| Crystal | Space group | System | Functional | Remark | Result |
|---|---|---|---|---|---|
| GaPbF<sub>5</sub> | C2/c | - | SOGGA | - | median optical transition energy E<sub>med</sub> 8.714 eV |
| CoAg4Cu3 | P3m1 | - | EAM (force field) | - | average volume per atom 14.7 Å3/atom |
| Cs2Rb2KCuSb2 | R-3m | - | DFT-PBEsol | without LO-TO splitting | top zone-centre optical mode 233 cm⁻¹ |
| VMnCsF<sub>6</sub> | P312 | - | DFT-r2SCAN | - | average volume per atom 18.7 Å3/atom |
| CaSrP<sub>4</sub> | C2 | under an applied pressure of 3 GPa | DFT (LDA) | doubtful: the k-mesh, or the interpolation on it, may be too coarse | DOS within ~0.2 eV of E<sub>F</sub> 0.267 states/eV per atom |
| RuCo2NiAl2 | P3m1 | at 5 GPa | CHGNet 0.3.0 (machine-learned potential) | - | average volume per atom 11.8 Å3/atom |
| Ba<sub>3</sub>SiAlSn<sub>2</sub> | Imm2 | - | DFT-PBEsol | - | lowest optical-branch frequency at the BZ center (negative for an imaginary mode) 44.31 cm⁻¹ |
| ZnAl<sub>3</sub>Au<sub>2</sub> | Pn-3m | - | DFT-HSE06 | - | formation energy from the elements -0.36 eV/atom |